- LiMoSe₂ (P1̄): r2SCAN+rVV10 energy of formation -0.88 eV/atom
- NiIrP6 (Pmmn): DFT (r2SCAN) energy of formation -0.51 eV/atom
- MgVO₂ (P2/m): DFT (r2SCAN) energy of formation -2.59 eV/atom
- Hg5Cd11P32 (P1): r2SCANh energy of formation -0.15 eV/atom
- CoNi₃Ge₂Si₂ (Pmn2₁): DFT (r2SCAN) energy of formation -0.33 eV/atom
- LiMg7V15AsO32 (Cm): hybrid DFT (HSE06) energy of formation -2.71 eV/atom
- Sn4B2O11 (P2): DFT (r2SCAN) energy of formation -2.00 eV/atom
- Ru₃Zn (P2₁/m): DFT (r2SCAN) energy of formation 0.07 eV/atom
- Pt2In3 (P-3m1): DFT (r2SCAN) energy of formation -0.60 eV/atom
- Au₂Hf₃Zr₄N₆ (R3̄m): DFT (r2SCAN) energy of formation -1.63 eV/atom
- ScZr₂O₂ (P3̄m1): DFT (r2SCAN) energy of formation -2.39 eV/atom
- PSeBr (P2₁/c): r2SCAN+rVV10 energy of formation -0.20 eV/atom